{"compound": "Pd adatom on suspended graphene containing a divacancy (DV)", "method": "HSE06+rVV10 on r²SCAN+rVV10 geometries", "remark": "the same calculation in r2SCAN+rVV10 missed its lab check", "binding energy at the most stable site, relative to the free atom (positive = bound) [eV]": 4.41, "energy at the top of the pass-through barrier, relative to the atom far from the sheet [eV]": -4.34, "ΔE at the most stable site, relative to an adatom on the defect-free sheet [eV]": -3.22, "energy change from an adatom on the pristine sheet to the transition state for crossing the sheet [eV]": -3.15}
{"compound": "one Zn atom on free-standing monolayer h-BN with a four-atom hole (one N and its three neighbours) whose 6 rim atoms are replaced by O", "method": "HSE06+rVV10 on r²SCAN+rVV10 geometries", "remark": "the same calculation in r2SCAN+rVV10 missed its lab check", "binding energy at the most stable site, relative to the free atom (positive = bound) [eV]": 0.18, "energy at the top of the pass-through barrier, relative to the atom far from the sheet [eV]": 1.17, "ΔE at the most stable site, relative to an adatom on the defect-free sheet [eV]": -0.04, "energy change from an adatom on the pristine sheet to the transition state for crossing the sheet [eV]": 1.31}
{"compound": "one aluminum atom on an unsupported 1H-NbS2 monolayer with a pair of sulfur vacancies stacked directly above one another in the two faces", "method": "rev-vdW-DF2", "remark": "the same calculation in r2SCAN+rVV10 missed its lab check", "binding energy at the most stable site, relative to the free atom (positive = bound) [eV]": 3.89, "energy at the top of the pass-through barrier, relative to the atom far from the sheet [eV]": -2.21, "E_f at the lowest-energy site (μ_Al = bulk Al) [eV]": -0.55, "transition-state energy for passing through the sheet, relative to bulk Al [eV]": 1.13, "ΔE at the most stable site, relative to an adatom on the defect-free sheet [eV]": -0.07, "energy change from an adatom on the pristine sheet to the transition state for crossing the sheet [eV]": 1.61}
{"compound": "Cu", "space_group": "Fm-3m", "system": "Cl-Cl pair (Cl on Cu's site), 108-site supercell, 3.19 Å apart, on lattice sites 3.57 Å apart, sharing 4 host neighbours", "method": "RPBE on rescaled r²SCAN geometries", "remark": "the same calculation in r2SCAN missed its lab check on indium's pairs in Cu and Ag; the interaction reaches far, so further shells and periodic images may matter", "binding energy Eb (positive values indicate an attractive interaction) [eV]": 0.308}